First-principles data

DFT (PBEsol) predicts that the (100) surface of Ag₂HgGeSe₄ [I4̄2m] (8.8-Å-thick slab) has an ionization energy of 5.6 eV.
r2SCAN+D3(BJ)-ATM+SOC predicts that a sheet of In2SeS [Pmn21] (3 layers) has an ionization energy of 6.0 eV.
r2SCAN meta-GGA predicts that a (100) film of KNa2VO4 (about 14 Å thick (on the ordered crystal's own axes), with Se for the outermost O) has an ionization energy of 6.4 eV.
DFT (PBEsol) predicts that the (11-20) surface of SrZn2F6 [P-31m] (8.0 Å film) has an ionization energy of 7.7 eV.
HSE06 hybrid DFT predicts that the (101̄0) surface of NiGaF₆ [R3̄] (5.6-Å-thick slab) (remark: doubtful: this k-mesh is coarse for a metal) has an ionization energy of 11.1 eV.
MS2 gives the (010) surface of NaMoO3F [P21/m] (3.7 Å film) an ionization energy of 8.2 eV.
r2SCAN+D3(BJ)-ATM predicts that the (112̄0) surface of ordered In₀.₂₅Ga₀.₇₅As₀.₂₅Sb₀.₇₅ [R3m] (10.8-Å-thick slab) has an ionization energy of 4.8 eV.
rVV10 predicts that the (110) surface of NaSrAs [F4̄3m] (12.6-Å-thick slab) has an ionization energy of 3.8 eV.
r2SCAN meta-GGA predicts that the (112̄0) surface of NaGeP [P6₃mc] (5.4-Å-thick slab) has an ionization energy of 4.0 eV.
HSE06 hybrid DFT gives the (112̄0) surface of MgLaCuP₂ [P3m1] (6.2-Å-thick slab) an ionization energy of 4.3 eV.
HSE06 hybrid DFT gives the (010) surface of Cs2OsO2F4 [C2/m] (6.3 Å film) an ionization energy of 5.9 eV.
DFT-LDA gives a 2D form of PtNiS₄ [P2/m] (2 monolayers) an ionization energy of 5.8 eV.
DFT (PBEsol) predicts that a (010) film of CaMgO2 (about 9 Å thick, with Cd for the outermost Mg) has an ionization energy of 4.0 eV.
DFT-LDA predicts that the (110) surface of BiF₃ [Cmcm] (13.7-Å-thick slab) has an ionization energy of 7.8 eV.
MS-PBEl predicts that the (010) surface of ScNb₂O₆ [P2₁/c] (9.5-Å-thick slab) has an ionization energy of 4.5 eV.
MS0 gives the (112̄0) surface of HgGeSe [P3m1] (3.9-Å-thick slab) an ionization energy of 5.0 eV.
N12-SX gives the (100) surface of KLi2F3 [I4/mmm] (5.6 Å film) an ionization energy of 8.5 eV.
r2SCAN meta-GGA predicts that the (010) surface of NaGaO₂ [Pna2₁] (3.6-Å-thick slab) has an ionization energy of 5.6 eV.
HISS gives the (112̄0) surface of ordered In₀.₂Al₀.₈As₀.₈Sb₀.₂ [R3m] (8.3-Å-thick slab) an ionization energy of 5.8 eV.
HSE06 hybrid DFT predicts that the (010) surface of AcBr₂I [Cmcm] (12.2-Å-thick slab) has an ionization energy of 7.2 eV.
r2SCAN meta-GGA predicts that the (100) surface of Ba2TbNbO6 [I4/m] (11.9 Å film) has an ionization energy of 3.4 eV.
HSE03 gives the (100) surface of Rb₂VF₂Br₄ [I4/mmm] (11.2-Å-thick slab) an ionization energy of 7.0 eV.
DFT-LDA predicts that the (010) surface of Sc2Ge2Se5 [Cm] (5.5 Å film) has an ionization energy of 5.4 eV.
DFT (PBEsol) predicts that a S substitutional on Se (3-fold site) in a sheet of Bi₂Se₂Te (x_S = 25%) (remark: doubtful) has an ionization energy of 5.4 eV.
r2SCAN meta-GGA gives the (010) surface of ordered In₀.₆Ga₀.₄As₀.₈Sb₀.₂ [Cm] (6.4-Å-thick slab) an ionization energy of 5.1 eV.
rev-vdW-DF2 predicts that a 2D form of Tl₂O [R3̄m] (4 monolayers) has an ionization energy of 4.8 eV.
HSE06 hybrid DFT predicts that the (11-20) surface of K6O2Se [P-31m] (3.4 Å film) has an ionization energy of 2.9 eV.
r2SCAN meta-GGA predicts that the (101̄0) surface of 2H-AgAlO₂ (5.0-Å-thick slab) has an ionization energy of 5.2 eV.
DFT (PBEsol) gives the (110) surface of Al2Se3 [Imm2] (18.1 Å film) an ionization energy of 6.3 eV.
HLE16 predicts that the (010) surface of Na2HOBr [P21/m] (7.4 Å film) has an ionization energy of 7.1 eV.
r2SCAN+D3(BJ) predicts that the (010) surface of double perovskite La₂ZnPtO₆ (11.4-Å-thick slab) has an ionization energy of 5.4 eV.
mTASK predicts that the (100) surface of HgSe [Pmn21] (9.8 Å film) has an ionization energy of 5.2 eV. Experimentally, HgSe (F-43m) has an ionisation energy of 5.8 eV (photoelectric threshold).